Calculated properties

rVV10 predicts that 3R-WS2 in R3m (-1.6% uniaxial strain along [1-100]) has a lowest zone-center optical phonon frequency (negative if imaginary) of 280.5 cm^-1.
DFT-PBEsol gives In2Al3P4As in Imm2 a K_0 of 76 GPa.